Calculated properties

compound  space group  system  functional  result
Ti6SnBi2  P-62m  -  r2SCAN meta-GGA  E_form -0.21 eV/atom
C₅FeO₅  C2/c  P = 1.5 GPa  M06-SX  calculated bandgap energy 5.16 eV